MgSnPAs (space group I2_12_12_1) by DFT-r2SCAN -> conduction-band effective mass 0.13 m_0
Sr3BAsO3 (space group P6_3/mmc) by LMBJ (remark: doubtful) -> conduction-band effective mass 0.66 m_0
SrPbCl4 (space group P4/mmm) by r²SCAN-L -> conduction-band effective mass 0.46 m_0
NaLiBe2Sb2 (space group P-3m1) by DFT-PBEsol -> conduction-band effective mass 0.35 m_0